rhombohedral Cu₂MoO₄ (R3̄) / r2SCAN+U+rVV10 / bulk modulus 34 GPa
cubic Co₂Ni (Fd3̄m) / r²SCAN / bulk modulus 194 GPa
Sr2Ga2SiO7 (P21) / r²SCAN / bulk modulus 99 GPa
rhombohedral Pt₃Zr (R3̄m) / r²SCAN / bulk modulus 241 GPa
cubic Al₂CrFe (Fm3̄m) / r²SCAN / bulk modulus 127 GPa
tetragonal F₆LiV₂ (P4₂/mnm) / r2SCAN+U / bulk modulus 89 GPa
BaCoZnAs2 (I-4m2) / r²SCAN / bulk modulus 55 GPa
2H-S₂W (P6₃/mmc) / r2SCAN+rVV10 / bulk modulus 61 GPa [lab value: bulk modulus 61 GPa]
tetragonal ordered Cd₀.₅Zn₀.₅Se (P4̄m2) / r²SCAN / bulk modulus 58 GPa
orthorhombic CoPd₅Se₄ (I222) / r²SCAN / bulk modulus 114 GPa
monoclinic LiO₂W (C2/c) / r2SCAN+U / bulk modulus 100 GPa
NaCrTe2 (P-3m1) / r²SCAN / bulk modulus 39 GPa
tetragonal BiPt₂Y₅ (I4/mcm) / r²SCAN / bulk modulus 68 GPa
orthorhombic ordered Hg₀.₅Cd₀.₅O (Pnnm) / r2SCAN+rVV10 / bulk modulus 76 GPa
Li4Mn3Sn2O9 (P63cm) / r2SCAN+U / bulk modulus 95 GPa
tetragonal CuMgNi₂O₄ (I4/mcm) / r2SCAN+U / bulk modulus 189 GPa
hexagonal NiPd₈Sr₃ (P6̄m2) / PBEsol / bulk modulus 110 GPa
rhombohedral B₄CrTi (R3̄m) / r²SCAN / bulk modulus 248 GPa
orthorhombic GeNi₉ (Cmmm) / r²SCAN / bulk modulus 213 GPa
rhombohedral Co₂FeMg (R3m) / r²SCAN / bulk modulus 124 GPa
orthorhombic Cr₃CuS₅ (Pna2₁) / r²SCAN / bulk modulus 87 GPa
ε-Al₈Fe₅ / r²SCAN / bulk modulus 133 GPa
rhombohedral FeMoO₃ (R3c) / r2SCAN+U / bulk modulus 202 GPa
monoclinic AsGaSe (Pm) / r²SCAN / bulk modulus 28 GPa